Computed values

[DFT-PBEsol] LiLaO2 in R-3m: density = 5.268 g/cm³, nearest-neighbor distance averaged over all atoms = 2.417 Å, a-axis length = 3.608 Å, cell length c = 14.91 Å, average nearest-neighbor distance at the 6-coordinate O site = 2.426 Å